First-principles data

When the recoil ejection of Cl from the surface of initially clean W(110) with 7.1 Cl atoms added per nm² (0.85 nm² slab at 0 K, outermost Cl with 3 bonds to substrate W, launched at 4.3 eV along the outward normal, single run) is calculated with r2SCAN molecular dynamics (remark: the fragment may still share charge with the slab where its flight was stopped), the net potential-energy increase ΔE_p after 10.65 fs is 0.59 eV, the net potential-energy increase ΔE_p after 23.43 fs is 1.52 eV, the net potential-energy increase ΔE_p after 38.42 fs is 2.26 eV, the net potential-energy increase ΔE_p after 53.03 fs is 2.70 eV, the net potential-energy increase ΔE_p after 73.34 fs is 3.04 eV and the net potential-energy increase ΔE_p after 96.33 fs is 3.25 eV.
When one impact of a neutral 25 eV Ar atom on Si(100)-(2×1), with one Br on each dimer atom (incident along the normal, on a line that passes 0.53 Å from Si 2.5 Å below the top and 1.39 Å from Si 3.8 Å below the top, slab at 0 K, depths below the host's highest atom, negative above it) is calculated with r2SCAN molecular dynamics (remark: one trajectory, not a mean), the net potential-energy increase ΔE_p after 464.7 fs is 8.74 eV and the net potential-energy increase ΔE_p after 506.7 fs is 8.86 eV.